{"formula": "In2Ga3P3Sb2", "sg": "R3m", "xc": "GGA-PBEsol", "V/N [Å3/atom]": 25.5}
{"formula": "TiW2TaC4", "sg": "P2/m, No. 10", "xc": "PET-OMat-S (machine-learned potential)", "Hill-averaged shear modulus GH [GPa]": 176.8, "E_VRH [GPa]": 446.9, "Poisson's ratio νH in the Hill approximation": 0.264, "polycrystalline longitudinal elastic wave velocity vl [km s⁻¹]": 6.605, "polycrystalline transverse sound velocity [km s⁻¹]": 3.743, "Debye temperature from elastic constants [K]": 564.1}
{"formula": "C6H8Cl4Hg2N2", "sg": "P-1, No. 2", "xc": "DFT-LDA", "remark": "doubtful: it includes the strain energy of another functional's geometry", "heat of formation [eV per atom]": -0.33}
{"formula": "Pd7Sn3", "sg": "C2/m, No. 12", "case": "(001) plane strained biaxially by +1%", "xc": "r²SCAN", "calculated band-gap energy [eV]": 0.00}